Task: estimate the rigid-ion Morse (force field) result for Mg<sub>2</sub>Zn<sub>3</sub>O<sub>5</sub> (Imm2) (+1% uniaxial strain parallel to [100]).
Answer: energy relative to the unstrained structure 0.323 meV per atom and axial stress under uniaxial loading (tensile positive) 0.863 GPa

Q: What does DFT (LDA) give for CdHgBr<sub>4</sub> (P-4m2) (+1.5% equibiaxial strain in (001), other strain components zero)?
A: The energy relative to the unstrained structure is 1.689 meV per atom and the mean in-plane stress σ<sub>∥</sub> (positive = tensile) is 0.673 GPa.

Q: What does MACE-MPA-0 (machine-learned potential) give for YAl<sub>3</sub>O<sub>6</sub> (C2/m) (+1.5% equibiaxial strain in (001), other strain components zero)?
A: The energy relative to the unstrained structure is 6.383 meV per atom and the mean in-plane stress σ<sub>∥</sub> (positive = tensile) is 5.686 GPa.

Task: estimate the DFT-r2SCAN result for AgCuAl2 (P-6m2) (-1.5% biaxial strain in the (0001) plane) (remark: doubtful).
Answer: energy relative to the unstrained structure 5.254 meV per atom

Q: What does optB88-vdW give for Ga<sub>2</sub>NP (P-4m2) (uniaxial ε_[100] = -3.6%, ε<sub>⊥</sub> = 0)?
A: The energy relative to the unstrained structure is 14.70 meV per atom and the axial stress under uniaxial loading (tensile positive) is -8.489 GPa.

Task: estimate the PBE+SOC result for ZrTaW<sub>2</sub>Si<sub>8</sub> (C222) (-3% uniaxial strain parallel to [100]) (remark: doubtful: it includes the strain energy of another functional's geometry).
Answer: energy relative to the unstrained structure 13.28 meV per atom

Q: What does DFT-PBEsol give for InGa<sub>2</sub>AlO<sub>6</sub> (R3) (ε<sub>biax</sub> = +1.2% in the (0001) plane)?
A: The energy relative to the unstrained structure is 3.687 meV per atom and the mean in-plane stress σ<sub>∥</sub> (positive = tensile) is 5.073 GPa.

Q: What does EAM (force field) give for Fe2PtNi (Cmmm) (+3% biaxial strain in the (010) plane, other dimensions held)?
A: The energy relative to the unstrained structure is 21.57 meV per atom and the mean in-plane stress σ<sub>∥</sub> (positive = tensile) is 9.114 GPa.

Task: estimate the DFT-PBE result for CdSeO<sub>3</sub> (Pnma) (shear strain of +2.25% between the [010] and [100] directions).
Answer: energy relative to the unstrained structure 0.383 meV per atom and shear component of the stress tensor 0.380 GPa

Q: What does PET-OMat-S (machine-learned potential) give for Ti<sub>2</sub>CrN<sub>3</sub> (P-3m1) (shear strain of +4.5% between the [1-100] and [0001] directions)?
A: The energy relative to the unstrained structure is 8.519 meV per atom and the shear component of the stress tensor is 6.694 GPa.

Q: What does Stillinger-Weber (force field) give for a sheet of W2Se3Te (+0.8% biaxial strain in its plane)?
A: The energy relative to the unstrained structure is 1.788 meV per atom and the average in-plane stress (tensile positive) is 1.087 N/m.

Task: estimate the SevenNet-l3i5 (machine-learned potential) result for Co<sub>3</sub>S<sub>4</sub> (Fd-3m) (shear strain of +2.4% between the [110] and [001] directions).
Answer: energy relative to the unstrained structure 0.942 meV per atom and shear component of the stress tensor 0.876 GPa

Task: estimate the DFT-PBEsol result for W<sub>5</sub>GeSi<sub>9</sub> (Imm2) (uniaxial ε_[010] = -3.6%, ε<sub>⊥</sub> = 0) (remark: doubtful).
Answer: energy relative to the unstrained structure 25.07 meV per atom

Task: estimate the PET-OMat-S (machine-learned potential) result for SnGe<sub>2</sub>Si (Cm) (+3% uniaxial strain parallel to [100]).
Answer: energy relative to the unstrained structure 7.225 meV per atom and axial stress under uniaxial loading (tensile positive) 2.992 GPa

Q: What does PET-OMAD-S (machine-learned potential) give for HfSiO<sub>4</sub> (Cmmm) (ε<sub>biax</sub> = -3% in the (001) plane)?
A: The energy relative to the unstrained structure is 28.34 meV per atom and the mean in-plane stress σ<sub>∥</sub> (positive = tensile) is -15.54 GPa.

Q: What does DFT-PBEsol give for an ultrathin sheet of SnSe (biaxial in-plane strain ε = +1%)?
A: The energy relative to the unstrained structure is 1.969 meV per atom and the average in-plane stress (tensile positive) is 0.699 N/m.